DFT results

crystal; space group; case; functional; remark; result
a C dangling bond (backed by three Si) with added H near the interface of nitrided SiO2 on 4H-SiC(11-20); -; 0.8 Å into the 4H-SiC from interface 1; HISS; "one site in one model; a lower structure may be missing; the same calculation in HSE06 missed its lab check"; passivation energy E_pass vs. H2 molecules at EF = Ev + Eg/2 of 4H-SiC (exothermic if negative) -2.25 eV
HfN(100), Hf/N-terminated: CO* → C* + O*; -; -; harmonic transition-state theory on optB88-vdW//rev-vdW-DF2; "the same calculation in rev-vdW-DF2 missed its lab check on barriers; the barrier may be too low, as DFT didn't follow the whole path"; "base-10 logarithm of the forward reaction rate constant in s⁻¹ at 200 °C 2.9; base-10 logarithm of the forward reaction rate constant in s⁻¹ at 300 °C 4.3; base-10 logarithm of the forward reaction rate constant in s⁻¹ at 400 °C 5.4; log10 of the reverse rate constant in s⁻¹ at 300 °C, per site at unit coverages 2.7; log10 of the reaction probability per gas-surface collision at 300 °C -0.8"
aqueous cleavage of the Si-Sb bond of SiF3-SbH2 (a cluster model of antimony-doped silicon) by F⁻; -; associative attack at 1 molar etchant, with 3 more water molecules included explicitly; B3LYP-D4/C-PCM; "this method missed its lab check; rough, as its top isn't a saddle"; Gibbs free energy rise ΔG (25 °C, between the two barrier-defining points of ωB97M-V) 36.0 kJ/mol
reaction Ir(CH2CHCHCH2)(Cp)* → Ir(CH2CHCHCH2)* + (Cp)* on Ir(111) precovered with 5.6 CO per nm²; -; in-plane cell area 1.61 nm²; r2SCAN+rVV10//rev-vdW-DF2; "the same calculation in rev-vdW-DF2 missed its lab check on clean surfaces' barriers; any barrier to entering the layer is left out; the saddle is mainly another motion than the bond's breaking"; transition-state energy relative to the gas-phase reactant -0.53 eV
Q³ α-cristobalite SiO2(101) surface (4.9 SiOH nm⁻²); -; band of the torsion of OH bonded to Si (one mode per cell) at the reacting site before the step Hf-O-H* + TiCl4 → Hf-O-TiCl3* + HCl (earlier: HfCl4 binds at O-H and loses Cl as HCl, then H2O replaces the grafted group's Cl with OH, releasing HCl (three times)), in-plane cell area of 1.6 nm²; rev-vdW-DF2; not checked against measurements; IR band intensity per simulation cell (electric field along the surface normal) 19 km/mol
Pb solute at the Σ5(310)[001] STGB in bcc Mo; -; preferred segregation site, areal solute density 1/0.78 nm⁻²; r²SCAN; -; "r_min(Pb–Mo) measured from the solute 2.73 Å; net Bader charge of the Pb solute -0.35 e; V_Vor(Pb solute) 18.9 Å³"
atomic O adsorbed on Al/Cu-terminated θ-CuAl2(101); -; -; rev-vdW-DF2; -; "net adsorbate charge (Bader partitioning of the electron density) -1.79 e; ΔΦ_ads at an area of 1.41 nm² per adsorbate -0.02 eV; upper end of the adsorbate's harmonic vibrational spectrum 567 cm-1"
Al7BN8; Cm; Ni-for-Al substitution, ordered-alloy cell, site 4b, N coordination number 4, mean interatomic distance to these N atoms 1.90 Å; r²SCAN; -; "Q_Bader(Ni), q = +3 1.10 e; Q_Bader(Ni), q = 0 1.15 e; Q_Bader(Ni), q = -1 0.98 e; Q_Bader(Ni), q = -2 0.52 e; Q_Bader(Ni), q = -3 -0.17 e"
amorphous In-Ga oxide (In:Ga = 3:1); -; "O atom (bonded to 3 In and 1 Ga; 3.55 Å from the defect) at an O vacancy (charge 0; the missing O was bonded to 3 In and 1 Ga; nearest metals Ga at 1.6 Å, In at 2.0 Å, In at 2.3 Å, In at 2.7 Å and Ga at 3.4 Å)"; r²SCAN; "not checked against measurements; a learned potential made the glass; it may ionize in a larger cell; with the core hole its sign may differ"; "initial-state contribution to the O 1s binding energy shift from the average over O atoms in the defect-free film 0.19 eV; O 1s BE shift (initial state only, same atom, defective minus pristine) 0.05 eV"
Ge; -; Ta substitutional, net charge +1, off-centre Ta in the optimised geometry, akin to an interstitial with an adjacent vacancy; r²SCAN; -; "shortest Ta–Ge distance among the neighbors of Ta and of its initial site 2.54 Å; Ta–Ge stretching force constant for the nearest Ge among the neighbors of Ta and of its initial site 8.5 eV/Å²; tantalum–germanium separation (2nd–3rd closest Ge atoms neighbouring Ta or its initial position) 2.60 Å; longitudinal force constant between Ta and each of the 2nd to 3rd nearest Ge atoms neighboring it or its starting site 5.9 eV/Å²; interatomic distance between Ta and the 4th nearest of the germanium atoms neighboring it or its starting position 2.64 Å; radial force constant for the 4th shortest Ta–Ge contact (counting Ge atoms neighbouring Ta or its unrelaxed site) 5.7 eV/Å²"
an O vacancy with added H near the interface of amorphous Al2O3 on SnO(001); -; 1.1 Å into the amorphous Al2O3 from interface 1; HISS; "one site in one model; not checked against measurements"; E_bind of H (isolated-atom reference, positive = stable against loss of the atom), same charge 0 with and without the atom 1.93 eV
BP; F-43m; B-site P in the core of the 30° B-core Shockley partial, Burgers vector 1/6⟨112⟩, line along ⟨110⟩, glide plane (111), core structure: glide set, with its core atoms paired along the line, one defect per 12.8 Å of line; dielectric-dependent r2SCAN hybrid on r2SCAN geometries; "the same calculation in r2SCAN missed its lab check in Si; includes the potential of a charged line, which depends on the cell"; binding energy to the dislocation in charge state +2 (positive = attractive) 1.85 eV